Simulation summary

1. interfacial C in the Rh(111)/N-TaN(0001) coincidence interface (N-terminated TaN, WC structure type), most stable site, one solute atom per 1.00 nm², matched at 16:13 surface cells, rotated by 13.9°, TaN strained by 1.5% and 1.5%: r²SCAN (remark: an idealized interface, with no sites tried inside the TaN) nearest Rh neighbor distance of the C solute 1.96 Å, Bader charge of solute C -0.52 e, Voronoi volume of the C solute 10.5 Å³